Within HSE06 ΔSCF on r2SCAN+rVV10 geometries, a surface In atom (bonded to 5 O, and to F of the adsorbate; 0.8 Å below the adsorbate-free surface's top heavy atom; one of 2 alike) beside reacted HF (split into F (on In) and H (on O)) on clean (111) facet of bixbyite-structured In₂O₃ (0.56 nm⁻² coverage) (remark: its lab check passed, but had no case like this; its calibration, in a metal, may not carry over; other products may be lower) is found to have an In 3d5/2 core-level binding energy (CLBE, from the surface's pre-adsorption vacuum level, aligned to one measured peak) of 449.61 eV.
Within PBEsol ΔSCF on r2SCAN+rVV10 geometries, a surface In atom (bonded to 3 As, and to N of the adsorbate; 0.4 Å below the adsorbate-free surface's top heavy atom) beside intact adsorbed SiMe2(NMe2)2 on clean (110) surface of In₀.₅Ga₀.₅As (0.69 nm⁻² coverage) (remark: its lab check passed, but had no case like this; the alloy is an ordered stand-in; its calibration, in a metal, may not carry over) is found to have an In 3d5/2 core-level binding energy (CLBE, from the surface's pre-adsorption vacuum level, aligned to one measured peak) of 449.00 eV.
A surface In atom (bonded to 2 P, and to F and Cl of the adsorbate; 0.7 Å below the adsorbate-free surface's top heavy atom) beside reacted ClF3 (split into Cl (on In and P), 2 × F (on In) and F (on P)) on clean (110) surface of InP (0.68 nm⁻² coverage) was studied in HSE06 ΔSCF on r2SCAN+rVV10 geometries (remark: its lab check passed, but had no case like this; its calibration, in a metal, may not carry over; other products may be lower), where its In 3d5/2 core-level binding energy (CLBE, from the surface's pre-adsorption vacuum level, aligned to one measured peak) equals 449.90 eV.